DFT results

compound; space group; system; theory; remark; result
anti-CdI2-type Ti2O; -; -; DFT (r2SCAN); -; density of electronic states g(E) within roughly 0.4 eV on either side of the Fermi level 0.366 states/eV per atom
AgSn2InTe4; P2/m; neutral Sn-on-Te antisite (next to 1 Ag, 2 In and 3 Sn), 32-atom cell; HISS; -; density of electronic states g(E) within roughly 0.4 eV on either side of the Fermi level 0.289 states/eV per atom
tetragonal Hg2ZnSTe2; I-4m2; (100) facet, thickness t = 6.5 Å; r2SCAN+D3(BJ)-ATM; -; ionization potential 5.17 eV
Li3SbNi2O6; C2/m; (010) surface, 4.5 Å film; LDA+U; -; ionization potential 5.30 eV
tetragonal K5CoSeO2; P4/mmm; -; vdW-DF-C09; -; highest spin magnetic moment among all atomic sites 1.651 Bohr magnetons
hcp Au; P6_3/mmc; (11-20) facet, thickness t = 4.3 Å; HSE03; doubtful; density of electronic states g(E) within roughly 0.2 eV on either side of the Fermi level 0.284 states/eV per atom
orthorhombic Fe2Pd6Au; Fmmm; -; DFT (r2SCAN); -; average volume per atom 14.7 Å³ per atom
tetragonal Nb7Ru; I4/mmm; -; DFT (r2SCAN); -; density of electronic states g(E) within roughly 0.4 eV on either side of the Fermi level 0.858 states/eV per atom